DFT results

With HSE06 on r2SCAN geometries, we obtain for a Zn atom (bonded to 4 O; 3.94 Å from the defect) at an O vacancy (charge +2; the missing O was bonded to 1 Ga and 2 Zn; nearest metals Zn at 2.2 Å, Ga at 2.5 Å, Zn at 2.8 Å, Ga at 3.1 Å and Ga at 3.5 Å) in amorphous InGaZnO4 (remark: such values missed their lab check; a learned potential made the glass) a quadrupole coupling C_Q of ⁶⁷Zn of 32.2 MHz.